First-principles data

PBEsol predicts that a (11$\bar{2}$0)-oriented surface of hexagonal BaAgP in P6$_{3}$/mmc, #194 (t$_{film}$ = 8.9 Å) has an ionisation energy of 3.31 eV.
LDA predicts that a (111)-oriented surface of L12 YPd$_{3}$ (t$_{film}$ = 11.7 Å) has an electronic DOS in a window of about ±0.2 eV centered on the Fermi energy of 0.544 states/eV per atom.
rev-vdW-DF2 gives the Ag$_{Rh}$ defect (next to 10 Ir and 2 Rh) in orthorhombic Ir$_{5}$Rh$_{3}$ in Cmmm, #65 (1 out of 12) (remark: doubtful: it includes the strain energy of another functional's geometry) an energy of substitution of 1.71 eV.
r2SCAN gives a (010)-oriented surface of tetragonal Cs$_{2}$AgCl$_{7}$ in I4/mmm, #139 (t$_{film}$ = 15.1 Å) an electron affinity (EA) of 6.18 eV.
PET-MAD-S 1.6 (machine-learned potential) predicts that the Ge$_{P}$ defect (site 1 of 2) in monoclinic In$_{6}$P$_{2}$As$_{3}$Sb in C2, #5 (1 out of 6) has an energy of substitution of 1.23 eV.
PBEsol gives trigonal Au$_{3}$Sb$_{2}$ in P$\bar{3}$m1, #164 an a of 3.805 Å, a unit-cell parameter c of 8.774 Å, a density of 12.59 g/cm3, an average nearest-neighbour interatomic distance of 2.798 Å and a closest atom–atom distance of 2.785 Å.
PBEsol predicts that the neutral V$_{Ba}$ defect (site 1 of 2) in tetragonal Ba$_{3}$Fe$_{2}$SnO$_{9}$ in P4/mmm, #123 (30 atoms per supercell) has an electronic DOS in a window of about ±0.4 eV centered on the Fermi energy of 0.301 states/eV per atom and a maximum spin magnetic moment on a single atom of 2.626 μ_B.
r2SCAN gives the (100) surface of Tl2HSBr in P21/m (18.0 Å film) a slab thickness between the outermost nuclei of 17.42 Å and a closest atom–atom distance of 1.346 Å.